DFT results

r2SCAN+rVV10 gives Mo(CO)6 adsorbed on W (110), bare (1.13 nm² supercell) (remark: the adsorbed molecule has a nearly broken bond) a d(C_ads–W_surf), shortest of 2.01 Å, a d(O_ads–W_surf), shortest of 2.05 Å, a d(Mo_ads–W_surf), shortest of 2.91 Å, a maximum Mo-C bond strain in the molecule on adsorption of 27 % and a total Bader charge of the adsorbed molecule of -3.26 e.